First-principles data

an optimally tuned hybrid (PBE-based, with a spin-orbit correction) gives tetragonal Na3W2N5 [#80] a calculated lowest direct band gap minus fundamental band gap from the optimally tuned hybrid of 0.06 eV.